compound, symmetry, system, method, result
HfZrTiN3, P3m1, -, r2SCAN+rVV10, DOS within ~0.2 eV of E_F 0.333 states/eV per atom
Ta3TiVC5, I4mm, +1.5% [001] uniaxial strain, GGA-PBE, DOS within ~0.2 eV of E_F 0.418 states/eV per atom; energy difference ΔE with respect to the unstrained lattice 4.337 meV/atom; axial stress under uniaxial loading (tensile positive) 8.496 GPa
Sr2RuNbO6, P4/mmm, -, GGA-PBE, DOS within ~0.2 eV of E_F 0.246 states/eV per atom; largest local magnetic moment (spin contribution) 0.881 μB
SrGaAl2Si, P-3m1, -2% [1-100] uniaxial strain, r²SCAN, DOS within ~0.2 eV of E_F 0.268 states/eV per atom; energy difference ΔE with respect to the unstrained lattice 1.631 meV/atom; axial stress under uniaxial loading (tensile positive) -1.210 GPa
BAlSb2, R3m, "(0001) biaxial strain, ε = -0.5%", r²SCAN, DOS within ~0.2 eV of E_F 0.022 states/eV per atom; energy difference ΔE with respect to the unstrained lattice 0.525 meV/atom; ⟨σ_∥⟩ (tension positive) -0.723 GPa
CoNi2Pd, Cmmm, at the lattice parameters of CoNi2Cu, GGA-PBEsol, DOS within ~0.2 eV of E_F 1.280 states/eV per atom; mean Fermi velocity ⟨v_F⟩ 2.540 10⁵ m/s; spin polarization near the Fermi level -75.00 %; largest local magnetic moment (spin contribution) 1.828 μB
Ba3SrBi2, Immm, -, DFT-LDA, DOS within ~0.2 eV of E_F 0.374 states/eV per atom
HfTiMo2, P2/m, 4.5 GPa, GGA-PBEsol, DOS within ~0.2 eV of E_F 1.066 states/eV per atom